compound; symmetry; case; theory; ionization potential [eV]; observed
anatase HfO2; I41/amd; (110) surface, 5.6 Å film; HSE06@PBE; 8.0; -
orthorhombic GeSi₃(010) surface; Pmc2₁, #26; 20.1 Å layer with hydrogen surface passivation; HSE06@PBE; 4.7; -
zinc-blende gallium(III) nitride(110) surface; -; 6.4 Å thin film; DFT-PBE; 5.8; "GaN (P63mc): ionisation energy 7.5 eV (p-type; sum of electron affinity and band gap)"
In4GaSb5; Imm2; (100) surface, 4.6 Å film; PW91; 4.7; -